According to HSE06, Au3Al2 (R-3m) has a theoretical band gap of 0.00 eV.

At the HSE06 level, SrNiAl2 (R3m) shows a theoretical band gap of 0.00 eV.